{"compound": "CoSi2", "space_group": "Fm-3m", "system": "unsupported 1.88-nm-thick nanosheet with (110) faces, made, 10-monolayer film, J ∥ [001], 300 K", "method": "PBEsol on rescaled r²SCAN geometries", "remark": "not checked against measurements", "ballistic electrical conductance per unit width with a rigid -0.2 eV shift of the Fermi level [G₀/nm]": 12.6, "ballistic electrical conductance per unit width with a rigid -0.1 eV shift of the Fermi level [G₀/nm]": 11.7, "ballistic electrical conductance per unit width with a rigid +0.1 eV shift of the Fermi level [G₀/nm]": 12.1, "ballistic electrical conductance per unit width with a rigid +0.2 eV shift of the Fermi level [G₀/nm]": 13.1}
{"compound": "amorphous SiO2 with 4.1 OH per nm²", "system": "reaction O-[C4H12NSi]* + Hf(MeCp)2Me2 → O-Hf(MeCp)2Me* + [C4H12NSi]Me (Hf(MeCp)2Me2 = dimethylbis(methylcyclopentadienyl)hafnium) at a full inhibitor layer of bis(dimethylamino)dimethylsilane (bound by SiMe2(NMe2)2 + H* → SiC4H12N* + C2H7N; 2.1 per nm²), 1.45 nm² cell, gas at 10 Pa", "method": "transition-state theory on rev-vdW-DF2//r²SCAN+rVV10", "remark": "not checked against measurements; a higher saddle may lie on the way; from a constrained structure, not a true saddle; one patch of a glass that a learned potential made; the slab has a lower form; with estimated vibrations", "log10 of the net rate per site in s⁻¹ at 150 °C, ignoring competing reactions": -26.9, "log10 of the net rate per site in s⁻¹ at 250 °C, ignoring competing reactions": -22.4, "log10 of the net rate per site in s⁻¹ at 350 °C, ignoring competing reactions": -19.3}
{"compound": "single cobalt solute atom on a substitutional site 2.2 Å below the (110) surface of tantalum", "method": "rev-vdW-DF2", "perpendicular height of cobalt measured from the outermost atoms of the clean surface [Å]": -2.29, "Co displacement from the ideal lattice site [Å]": 0.05, "nearest Co–Ta separation [Å]": 2.63, "Bader effective charge of Co [e]": -0.78, "largest atomic displacement in the host lattice [Å]": 0.20}
{"compound": "RuAl", "space_group": "Pm-3m", "system": "uniaxial tension along [100] superimposed on a constant hydrostatic pressure of 8 GPa, other stress components relaxed, stress and strain relative to the hydrostatic state", "method": "DFT-r2SCAN", "lateral strain normal to both the tensile axis and [010] at 15% elongation [%]": -4.1, "lateral strain normal to both the tensile axis and [010] at 16.3% elongation [%]": -4.5, "lateral strain normal to both the tensile axis and [010] at 17.5% elongation [%]": -4.9, "lateral strain normal to both the tensile axis and [010] at 18.1% elongation [%]": -5.1, "lateral strain normal to both the tensile axis and [010] at 18.8% elongation [%]": -5.4, "lateral strain normal to both the tensile axis and [010] at 20% elongation [%]": -5.9}
{"compound": "hexagonal InN", "system": "N-site P", "method": "DFT-HSE06", "remark": "a further charge may be stable; this method missed its lab check", "only thermodynamically stable charge state [e]": 0.00}
{"compound": "substrate-free TiO2 film (tetragonal rutile, P42/mnm) with (110) orientation and 4 layers of cations", "system": "2×1 in-plane cell, uptake of 5 H2O per face per 38 Å²", "method": "r²SCAN+rVV10", "remark": "not checked against measurements", "effective coordination number in cation layer 1 from the surface, averaged over both faces": 5.8, "effective coordination number in cation layer 2 from the surface, averaged over both faces": 5.9}
{"compound": "NbOI2-structured monolayer NbOCl2", "system": "in a form that is antipolar, with alternate rows of cells reversed, on the polar form's lattice", "method": "r²SCAN+rVV10", "remark": "not checked against measurements", "energy change on going from the polar form to this one [meV per 8-atom cell]": 0.3}
{"compound": "the gas-phase ion-pair formation e⁻ + Zn(OH)(acac) → Zn(OH)⁺ + acac⁻ + e⁻", "system": "acac: acetylacetonato", "method": "ωB97M-V//ωB97X-D3(BJ)", "remark": "not checked against measurements", "thermodynamic threshold (T = 0 K) [eV]": 10.02}
{"compound": "loss of one H atom from adsorbed SiHCH3 to the surface, forming SiCH3* and H*, on Si-terminated NbSi2(10-12)", "method": "optB88-vdW//rev-vdW-DF2", "remark": "not checked against measurements", "surface reaction energy ΔE, each adsorbate in its own cell [eV]": -0.35}
{"compound": "missing O atom with H added, near the boundary of amorphous Al2O3 on amorphous InGa3Zn2O8", "system": "at a depth of 2.0 Å in amorphous Al2O3 from interface 1", "method": "DFT-r2SCAN", "remark": "one site in one model; includes a wider rearrangement of the stack; an unsure charge correction; a lower structure may be missing; the passivant doesn't stay bonded at the defect; not checked against measurements", "binding energy of H relative to interstitial H at 4.1 Å into the amorphous Al2O3, positive for bound, E_F at the a-InGa3Zn2O8 VBM [eV]": 1.10, "E_B, positive when bound, relative to interstitial H 4.1 Å deep in amorphous Al2O3, E_F = E_CBM of amorphous InGa3Zn2O8 [eV]": 1.10}
{"compound": "Pt", "space_group": "Fm-3m", "system": "Pt-site Sb at the (111) ISF", "method": "DFT-r2SCAN", "remark": "this method missed its lab check", "change in fault energy per 1% of sites, estimated for a dilute random solid solution [mJ/m²]": -9.3}
{"compound": "borophosphosilicate glass (Si28B6P4O75, B:P:Si = 3:2:14)", "system": "reaction B-O + H2 → B-H + H-O of one molecule with one B-O bond, one typical site, d(B–O) = 1.37 Å, ∠B–O–Si = 138°, attacked B coordination 3 O, leaving O coordination 1 B + 1 Si", "method": "transition-state theory on r²SCAN+rVV10", "remark": "not checked against measurements; the glass is a bond-switching model; no tunnelling or back reaction", "log10 of the attempt frequency in s⁻¹ at 25 °C, including the zero-point energy factor": 11.2, "log₁₀ k (k in s⁻¹, from the reactant complex, 400 °C)": -5.8, "decadic logarithm of the rate in s⁻¹, normalised per bond, with the dissolved molecules in equilibrium with 1 bar of gas at 400 °C": -10.2, "log10 of the attempt frequency in s⁻¹ at 400 °C, including the zero-point energy factor": 11.1, "log₁₀ k (k in s⁻¹, from the reactant complex, 900 °C)": 1.2, "decadic logarithm of the rate in s⁻¹, normalised per bond, with the dissolved molecules in equilibrium with 1 bar of gas at 900 °C": -3.1}
{"compound": "amorphous In-Ga-Zn oxide (In:Ga:Zn = 3:1:2)", "system": "O atom (bonded to 2 In and 1 Ga at 1.99 to 2.32 Å), defect-free, quenched sample 2", "method": "LAK on r²SCAN geometries", "remark": "such values missed their lab check; a learned potential made the glass", "¹⁷O QCC (C_Q) [MHz]": 4.28}
{"compound": "Rh(CO)4* → Rh(CO)3* + CO* on Rh(111)", "method": "rev-vdW-DF2", "remark": "this method puts whole depositions too far uphill; a ligand is bound by another atom than usual", "surface reaction energy ΔE, each adsorbate in its own cell [eV]": -0.60}
{"compound": "HfO2 in space group Pca2₁ (No. 29)", "system": "(101) film, +1% biaxial strain, single domain, axis 1 = long axis, axis 3 ∥ P (fluorite reference)", "method": "DFT-r2SCAN", "remark": "not checked against measurements", "d33,eff of a clamped film along the film normal [pm/V]": -3.19}
{"compound": "aqueous reaction between HF and the [SiH2(BH3)(SiH2OH)]⁻ anion yielding SiH2F(OH) and [SiH3(BH3)]⁻", "system": "1 molar in pure water, molecules treated as undissociated, explicit solvent omitted", "method": "LC-ωPBE-D3(BJ)/SMD//B3LYP-D4", "remark": "ωB97M-V favors borates' fluorination far too much, to judge by measurements; the continuum hydrates HF too weakly; continuum solvation is poor at so high a charge", "ΔG at 25 °C [kJ mol⁻¹]": -133.6}